Computed values

the gas-phase dissociative ionization e⁻ + Co(CO)(NO)(CNMe) → Co(CO)(NO)⁺ + CNMe + 2 e⁻, CNMe: methyl isocyanide / PBE0-D3(BJ)//ωB97X-D3(BJ) (remark: not checked against measurements) / 0 K thermochemical threshold energy: 9.09 eV
ionizing electron–ScCl<sub>3</sub>(CO) collision producing ScCl<sub>3</sub> + CO⁺ + 2e in the gas phase / r²SCAN-D4//ωB97X-D3(BJ) (remark: not checked against measurements) / 0 K thermochemical threshold energy: 14.54 eV